Simulation summary

[r2SCAN] ordered MgS₀.₂₅Se₀.₂₅Te₀.₅ (P3m1): electron effective mass m* = 0.24 m₀
[vdW-DF-C09] Na₂TlBiIBr₅ (P1) (remark: doubtful): electron effective mass m* = 0.90 m₀
[r²SCAN+D4] SrMgO2 (P3121): electron effective mass m* = 0.41 m₀
[r²SCAN+D3(BJ)] Y₂GeBrCl (C2/m) (remark: doubtful: the gap is so narrow that the bands may be inverted): electron effective mass m* = 0.31 m₀
[GAM] LuSbO₃ (R3m): electron effective mass m* = 0.67 m₀
[PBEsol] ordered Ga₀.₇₅Al₀.₂₅Sb₀.₅P₀.₅ (Cmm2) (remark: doubtful: the gap is so narrow that the bands may be inverted): electron effective mass m* = 0.06 m₀
[LDA] calcium disulfide (I4/mcm): electron effective mass m* = 0.58 m₀
[LDA] Pb2CdSe3 (P-3m1): electron effective mass m* = 0.21 m₀
[r²SCAN+D3(BJ)-ATM] YLuV₂O₈ (I-4): electron effective mass m* = 2.67 m₀
[PBEsol] Sr₃Ca₅N₄Se (Cm) (remark: doubtful: the gap is so narrow that the bands may be inverted): electron effective mass m* = 1.20 m₀
[rev-vdW-DF2] Ba₂SrS₃ (P-3m1): electron effective mass m* = 0.43 m₀
[r2SCAN] sodium orthotantalate (C2/m) (remark: doubtful): electron effective mass m* = 1.07 m₀